Calculated properties

bare Ru(10-10), reaction MoCl5 → MoCl4* + Cl* at a full inhibitor layer of aniline (bound by aniline → C6H6N* + ½ H2; 3.3 per nm²), 0.92 nm² cell
functional: r2SCAN+rVV10
remark: not checked against measurements; its electronic state is in doubt; r2SCAN+rVV10's magnetism here may be an artefact; the inhibitors move aside, over an unknown barrier
transition-state energy (relative to the separated reactants): -1.18 eV
shift of the transition-state energy by the inhibitor (inhibited less uninhibited surface, each at its best site): 5.96 eV

bare W(110), reaction [C4H9S]* + Ta(NtBu)(NMe2)3 → NMe2* + [C4H9S]Ta(NtBu)(NMe2)2 (Ta(NtBu)(NMe2)3 = (tert-butylimido)tris(dimethylamido)tantalum) at a full inhibitor layer of butanethiol (bound by BuSH → C4H9S* + ½ H2; 6.1 per nm²), 1.48 nm² cell
functional: optB88-vdW//r2SCAN+rVV10
remark: not checked against measurements; an inhibitor lifts off the surface, over an unknown barrier; from a constrained structure, not a true saddle
transition-state energy (relative to the separated reactants): 8.44 eV
activation barrier (from the adsorbed state): 9.25 eV

amorphous HfO<sub>2</sub> with 6.7 OH/nm², reaction [C4H9S]* + Y(MeCp)3 → MeCp* + [C4H9S]Y(MeCp)2 (Y(MeCp)3 = tris(methylcyclopentadienyl)yttrium) at a full inhibitor layer of butanethiol (bound by BuSH + OH* → C4H9S* + H2O; 3.3 per nm²), less one molecule per cell,, 1.19 nm² periodic slab model
functional: HSE06-D3(BJ)//r2SCAN+rVV10
remark: not checked against measurements; from a constrained structure, not a true saddle; one patch of a glass that a learned potential made; the constraint may raise the top; the products lie above the transition state
transition-state energy (relative to the separated reactants): 0.84 eV

clean TiN(100), reaction Ru(tmm)(CO)3 → Ru(tmm)(CO)2* + CO* (Ru(tmm)(CO)3 = tricarbonyl(trimethylenemethane)ruthenium) at a full inhibitor layer of 1-octanethiol (bound by OctSH → C8H17S* + ½ H2; 5.6 per nm²), 1.78 nm² periodic slab model
functional: r2SCAN+rVV10
remark: not checked against measurements; from a constrained structure, not a true saddle
transition-state energy (relative to the separated reactants): 6.41 eV
activation barrier (from the adsorbed state): 6.72 eV
shift of the transition-state energy by the inhibitor (inhibited less uninhibited surface, each at its best site): 7.18 eV